{"formula": "C12H12CoN10O10S2", "sg": "P-1, no. 2", "xc": "r2SCAN+rVV10", "stiffness coefficient c45 [GPa]": -1.8, "stiffness coefficient c46 [GPa]": -2.7, "stiffness coefficient c56 [GPa]": -1.0}
{"formula": "C18H12N2O4", "sg": "P-1, no. 2", "xc": "r2SCAN+rVV10", "stiffness coefficient c24 [GPa]": 0.8, "stiffness coefficient c25 [GPa]": 0.6, "stiffness coefficient c26 [GPa]": -1.3, "stiffness coefficient c34 [GPa]": -0.5, "stiffness coefficient c35 [GPa]": 4.3, "stiffness coefficient c36 [GPa]": 1.4}
{"formula": "InSbSe", "sg": "Cm, no. 8", "xc": "r2SCAN+rVV10", "stiffness coefficient c46 [GPa]": 8.5}
{"formula": "MoAlO3", "sg": "P21/m, no. 11", "xc": "r2SCAN+U", "stiffness coefficient c44 [GPa]": 58.3, "stiffness coefficient c55 [GPa]": 74.2, "stiffness coefficient c66 [GPa]": 69.6, "stiffness coefficient c15 [GPa]": 11.6, "stiffness coefficient c25 [GPa]": 17.9, "stiffness coefficient c35 [GPa]": 70.8}
{"formula": "Sc4N", "sg": "C2/c, no. 15", "xc": "r²SCAN", "stiffness coefficient c11 [GPa]": 151, "stiffness coefficient c12 [GPa]": 12.9, "stiffness coefficient c13 [GPa]": 64.1, "stiffness coefficient c22 [GPa]": 152, "stiffness coefficient c23 [GPa]": 62.1, "stiffness coefficient c33 [GPa]": 111}
{"formula": "C8H21NO4S", "sg": "P-1, no. 2", "xc": "r2SCAN+rVV10", "stiffness coefficient c11 [GPa]": 24.3, "stiffness coefficient c12 [GPa]": 13.6, "stiffness coefficient c13 [GPa]": 3.7, "stiffness coefficient c22 [GPa]": 19.0, "stiffness coefficient c23 [GPa]": 6.8, "stiffness coefficient c33 [GPa]": 17.6}
{"formula": "K2PtC4N4Br2", "sg": "P21/c, no. 14", "xc": "r²SCAN", "stiffness coefficient c11 [GPa]": 30.2, "stiffness coefficient c12 [GPa]": 9.7, "stiffness coefficient c13 [GPa]": 14.3, "stiffness coefficient c22 [GPa]": 17.5, "stiffness coefficient c23 [GPa]": 7.3, "stiffness coefficient c33 [GPa]": 28.4}
{"formula": "Ni4Mn4GeSi3", "sg": "Pm, no. 6", "xc": "r²SCAN", "stiffness coefficient c11 [GPa]": 203, "stiffness coefficient c12 [GPa]": 115, "stiffness coefficient c13 [GPa]": 85.4, "stiffness coefficient c22 [GPa]": 209, "stiffness coefficient c23 [GPa]": 110, "stiffness coefficient c33 [GPa]": 297}